Simulation summary

Task: estimate the r2SCAN meta-GGA result for RaPdO3 (space group P6_3/mmc).
Answer: hole mass (in the ab plane) 3.6 m_e and hole mass (along c) 2.1 m_e

Q: What does r2SCAN meta-GGA give for YCrNpO6 (space group P-31c)?
A: The hole mass (in the ab plane) is 3.0 m_e and the hole mass (along c) is 2.8 m_e.

Q: What does r2SCAN+U give for NaTl2Cr3F12 (space group C2/m)?
A: The hole mass (along b) is 17 m_e and the hole mass (at 2° from c) is 18 m_e.

Task: estimate the r2SCAN meta-GGA result for CuInAl4Se8 (space group C2).
Answer: hole mass (at 21° from the normal to the bc plane) 3.5 m_e, hole mass (at 21° from c) 6.0 m_e and hole mass (along b) 6.2 m_e

Q: What does r2SCAN meta-GGA give for SrPtH3 (space group C2/c)?
A: The hole mass (at 7° from a) is 0.53 m_e, the hole mass (at 7° from the normal to the ab plane) is 2.1 m_e and the hole mass (along b) is 5.9 m_e.

Task: estimate the r2SCAN+rVV10 result for Rb2MgNp2S6 (space group C2/m).
Answer: hole mass (along b) 12 m_e and hole mass (at 7° from a) 29 m_e

Task: estimate the r2SCAN+rVV10 result for TlTmGeCl6 (space group P312).
Answer: hole mass (in the ab plane) 2.1 m_e and hole mass (along c) 2.3 m_e

Task: estimate the r2SCAN meta-GGA result for Li8CoN3 (space group C2/m).
Answer: hole mass (along b) 0.79 m_e and hole mass (at 5° from a) 19 m_e

Q: What does r2SCAN+rVV10 give for SnS2 (space group R-3m)?
A: The hole mass (in the ab plane) is 0.84 m_e and the hole mass (along c) is 1.4 m_e.

Q: What does r2SCAN meta-GGA give for Sr2VN3 (space group Cmce)?
A: The hole mass (along a) is 0.54 m_e, the hole mass (along c) is 1.3 m_e and the hole mass (along b) is 3.2 m_e.

Q: What does r2SCAN+U give for CaLa3Co2O8 (space group Cm)?
A: The hole mass (along c) is 0.25 m_e and the hole mass (along b) is 2.6 m_e.

Q: What does r2SCAN meta-GGA give for Np2H2SeS (space group P-3m1)?
A: The hole mass (in the ab plane) is 5.7 m_e.

Q: What does r2SCAN meta-GGA give for Li5TcN4 (space group Pmmn)?
A: The hole mass (along b) is 1.6 m_e, the hole mass (along a) is 1.8 m_e and the hole mass (along c) is 5.3 m_e.

Q: What does r2SCAN+rVV10 give for SbPS4 (space group P2_1/m)?
A: The hole mass (along b) is 0.16 m_e, the hole mass (at 12° from c) is 1.7 m_e and the hole mass (at 12° from the normal to the bc plane) is 5.3 m_e.

Task: estimate the r2SCAN+rVV10 result for C16H12Br2CuN4 (space group P-1).
Answer: hole mass (at 11° from [110]) 38 m_e

Q: What does r2SCAN+rVV10 give for LuScCCl2 (space group P3m1)?
A: The hole mass (in the ab plane) is 1.5 m_e and the hole mass (along c) is 45 m_e.

Q: What does r2SCAN meta-GGA give for Li3LaBi2S6 (space group C2/m)?
A: The hole mass (at 12° from a) is 0.31 m_e, the hole mass (at 12° from the normal to the ab plane) is 0.98 m_e and the hole mass (along b) is 1.3 m_e.

Q: What does r2SCAN meta-GGA give for BiTi4S8 (space group C2)?
A: The hole mass (at 6° from a) is 1.0 m_e, the hole mass (at 6° from the normal to the ab plane) is 2.4 m_e and the hole mass (along b) is 4.3 m_e.

Q: What does r2SCAN+U give for NiMn3O8 (space group R-3m)?
A: The hole mass (in the ab plane) is 4.8 m_e and the hole mass (along c) is 6.8 m_e.

Task: estimate the r2SCAN meta-GGA result for Cs3O(NO2) (space group I4cm).
Answer: hole mass (in the ab plane) 14 m_e and hole mass (along c) 0.50 m_e

Task: estimate the r2SCAN meta-GGA result for SiO2 (space group C2/c).
Answer: hole mass (at 14° from the normal to the bc plane) 3.6 m_e, hole mass (along b) 9.3 m_e and hole mass (at 14° from c) 13 m_e

Q: What does r2SCAN meta-GGA give for Li2PdH4 (space group I4/mmm)?
A: The hole mass (in the ab plane) is 5.9 m_e and the hole mass (along c) is 0.56 m_e.

Q: What does r2SCAN meta-GGA give for Al2GeS4 (space group Cccm)?
A: The hole mass (along c) is 0.29 m_e, the hole mass (along b) is 1.4 m_e and the hole mass (along a) is 3.8 m_e.

Task: estimate the r2SCAN+rVV10 result for Cs2CeBi2S6 (space group C2/m).
Answer: hole mass (at 7° from a) 0.77 m_e, hole mass (along b) 0.94 m_e and hole mass (at 7° from the normal to the ab plane) 4.4 m_e